Simulation summary

At the PBEsol ΔSCF on HSE06 geometries level, a Ge atom (bonded to 5 O at 1.75 to 2.00 Å; 3.3 Å from the defect's centre; 2.9 Å into the amorphous GeO2 from the interface) at interstitial H (charge -1; 0.1 Å into the amorphous GeO2 from the interface) in a stack of GeO₂ on (001)-oriented Ge (remark: atoms' shifts narrowly missed their lab check; one small model of the interface; includes a wider rearrangement of the stack; atoms move off their sites; includes this model's interface dipole) shows a Ge 2p core-level shift relative to the mean binding energy inside defect-free Ge of 1.44 eV, an initial-state Ge 2p CLS vs. the mean line of the defect-free Ge interior of -0.24 eV and a total minus initial-state Ge 2p binding energy shift, both relative to the interior average of the defect-free Ge of 1.68 eV. According to PBEsol ΔSCF on r²SCAN geometries, a substitutional Sn dopant adjacent to a substitutional P dopant in diamond-cubic Ge (Fd3̄m, cubic) (at the measured lattice, charge +1, atom: Ge with 1 P at 2.41 Å and 3 Ge at 2.45 to 2.47 Å, 2.4 Å from the defect) (remark: such values missed their lab check; one k-point can split like atoms by about 0.3 eV) has a Ge 2p core-level shift relative to the perfect crystal of 0.54 eV.